According to r2SCAN, tetragonal LaBiPb2 [P4/mmm, No. 123] (remark: doubtful: the cell and its end members may not have kept one structure) has an energy of mixing from LaPb3 and LaBi3 in the Pm-3m structure of 5.778 meV/atom.